HSE06 on r2SCAN+rVV10 geometries predicts that polar orthorhombic Hf0.5Zr0.5O2 with Ti substituting for 12.5% of the cations (0 GPa, one Hf14Zr14Ti4O64 quasirandom supercell, spatially uniform +P to −P switching, tetragonal pathway) (remark: the tetragonal structure is distorted) has a calculated band gap (at the transition state) of 4.67 eV.